| compound | symmetry | system | functional | remark | electron effective mass [mₑ] |
|---|---|---|---|---|---|
| Mg5CaSe6 | C2/m | - | HSEsol | - | 0.34 |
| CuLuO2 | P63/mmc | - | r²SCAN | - | 0.67 |
| Au3NO3Se | R3c | - | HLE17 | - | 0.62 |
| GaIn2BiTe6 | Cm | - | rev-vdW-DF2 | - | 0.27 |
| RbB3S5 | P1 | cell parameters taken from KB3S5 | BLYP+D3(BJ) | - | 1.10 |
| ZnLi2SiSe2Te2 | C2 | - | PBEsol+U | doubtful | 0.28 |
| Sr2LiO2I | R-3m | - | PBEsol | - | 0.42 |
| HfNa2Cs2Se4 | C222 | - | r2SCAN+rVV10 | - | 0.48 |
| Sn3TiS7Se | R3m | uniaxial ε_[0001] = +2%, ε⊥ = 0 | HSE06 | - | 0.51 |
| CdSiN2 | I-42d | +2.4% (001) biaxial strain, out-of-plane dimension fixed | PBEsol | - | 0.28 |
| UBi2O6 | P-3m1 | +2% biaxial strain in the (0001) plane | r²SCAN | - | 3.77 |
| Li9NSe3 | Pm-3m | - | WC | - | 0.34 |